DFT results

Within r2SCAN+rVV10, initially unpassivated niobium (110) surface with oxygen adsorbed to an areal density of 4.3 atoms/nm² (0.92 nm² cell) (remark: from a provisional projection) is found to have a mean ICOHP of the intact Nb–Nb back bonds before modification, for surface Nb bonded to 1 O of the added atoms of -2.13 eV and an avg. ICOHP (Nb–Nb back bonds, intact), after modification, surface Nb bound to 1 added O of -1.99 eV.